Simulation summary

Compound & Functional & Remark & Result \\
\hline
reaction HBr* + O* → OH* + Br* on Si-terminated hexagonal MoSi2(10-11) & harmonic transition-state theory on r2SCAN+rVV10//rev-vdW-DF2 & the same calculation in rev-vdW-DF2 missed its lab check on barriers & 200 °C forward rate constant per site at unit coverages, log10(k/s⁻¹) 10.5; 300 °C forward rate constant per site at unit coverages, log10(k/s⁻¹) 10.8; 400 °C forward rate constant per site at unit coverages, log10(k/s⁻¹) 11.0 \\
the reaction Al(CH3)Cl2* → AlCl2* + CH3* on Al-terminated RuAl(100) & harmonic transition-state theory on r2SCAN+rVV10//rev-vdW-DF2 & the same calculation in rev-vdW-DF2 missed its lab check on barriers & log10 of the rate constant of the forward reaction in s⁻¹ at 200 °C -0.8; log10 of the rate constant of the forward reaction in s⁻¹ at 300 °C 1.6; log10 of the rate constant of the forward reaction in s⁻¹ at 400 °C 3.3; log10 of the site-normalized backward rate constant in s⁻¹ at unit coverages, 300 °C 8.2; log10 of the reactive sticking coefficient at 300 °C 0.0 \\